r²SCAN predicts that Pt6Zn5In [Immm] has a shear modulus of 69.7 GPa, a Young's modulus of 186 GPa, a Poisson ratio of 0.34, a density of 15.1 g/cm³, a hydrostatic bulk modulus of 190 GPa and a universal anisotropy index of 0.39.

r2SCAN+rVV10 predicts that monoclinic Rb₂Ce₂PuS₆ [#12] has a formation energy of -2.0 eV/atom.

r2SCAN+U+rVV10 predicts that monoclinic Cs₂VCl₄F₂ [#12] has a largest spin moment within a sphere of 0.75 μB.

r²SCAN gives Sc4MgRh5 [P4/mmm] a formation energy of -1.0 eV/atom.